| crystal | space group | system | method | remark | (2+/+) double donor level above the valence band [eV] | (2+/+) double donor level below the conduction band [eV] | (+/0) donor level above the valence band [eV] | (+/0) donor level below the conduction band [eV] |
|---|---|---|---|---|---|---|---|---|
| α-SnO | P4/nmm | Mg_i center | DD-RSH-CAM | an unsure finite-size correction; a lower state may be missing; a less sure level; a charge may not be stable; the host's gap may be too wide; this method missed its lab check | 0.22 | 0.28 | 0.35 | 0.15 |